crystal  symmetry  system  theory  remark  result
BaLuIn2  P4/mmm  -  AM05  -  density of states within about 0.2 eV of the Fermi energy 0.716 states/eV per atom; mean carrier speed at the Fermi energy 4.551 10⁵ m/s
Zn5S4Te  R3m  -  DFT (PBEsol)  without LO-TO splitting  highest-frequency Γ mode without LO–TO splitting 337 cm⁻¹
Pb1 S3 Te1 Zn3  P3m1, trigonal  -  r²SCAN+rVV10  -  CBM effective mass 0.83 m₀
Rb2AgBi  Cmcm  -  DD-PBE0  -  calculated lowest direct band-gap energy E_dir 1.404 eV
calcium aluminum sulfide CaAl2S4  R-3m, rhombohedral  -  PBEsol+D3(BJ)  -  cell volume per atom 21.2 Å³/atom
SrTiF6  R-3m  -  DFT (PBEsol)  doubtful: two programs disagree under PBEsol  n_e − n_o 0.044
tantalum molybdenum aluminum nitride Ta2MoAlN2  P4/nmm, tetragonal  -  PET-MAD-S 1.6 (machine-learned potential)  -  lowest optical phonon frequency at Γ (imaginary shown as negative) 60.74 cm⁻¹
BaAuIn3 intermetallic  I4mm, tetragonal  under biaxial strain of -2% in the (110) plane  PET-MAD-S 1.6 (machine-learned potential)  -  energy relative to the unstrained structure 6.183 meV atom⁻¹; average in-plane stress (σ_xx + σ_yy)/2 (tensile > 0) -1.799 GPa
cesium yttrium oxide CsYO2  P63/mmc, hexagonal  -  TM  -  calculated electronic band gap 2.86 eV
lanthanum scandium tantalum oxide LaScTa2O8  C2, monoclinic  -  PBE0-1/3  -  calculated electronic band gap 6.98 eV
lanthanum platinum bismuth oxide LaPtBiO6  P312, trigonal  -  r²SCAN+rVV10  -  CBM effective mass 0.92 m₀
Al1 In1 Ni2 Pt2 Ti2  P-4m2, tetragonal  -  hybrid DFT (HSE06)  -  lowest optical phonon frequency at Γ (imaginary shown as negative) 51.84 cm⁻¹